Calculated properties

compound  method  remark  energy change on dissociation at 0 K [eV]
gas-phase unimolecular decomposition of the SFBr cation to SF + Br⁺  ωB97M-V//ωB97X-D3(BJ)  not checked against measurements  4.48
gas-phase dissociation SnMe2Br⁺ → SnMe2 + Br⁺  ωB97M-V//ωB97X-D3(BJ)  not checked against measurements  7.19
gas-phase dissociation InCl(NEt2)⁻ → In(NEt2) + Cl⁻  ωB97M-V//ωB97X-D3(BJ)  not checked against measurements  1.36
the gas-phase dissociation WCl2Br3⁻ → WClBr3⁻ + Cl  ωB97M-V//ωB97X-D3(BJ)  not checked against measurements; far from the other functionals  3.84